[BEEF-vdW] TlAlF4 (P4/mmm) (remark: without LO-TO splitting): maximum zone-center phonon frequency (no LO-TO splitting) = 603 cm^-1